HISS gives a Ti-on-Hf substitution in ferroelectric orthorhombic hafnium dioxide (total magnetic moment 1 μB for q = -1 and 2 μB for q = -2) an offset ΔQ of the potential energy curve minima for charge states -1 and -2 of 1.48 amu^½ Å and a maximum ionic displacement between the -1 and -2 charge states of 0.12 Å.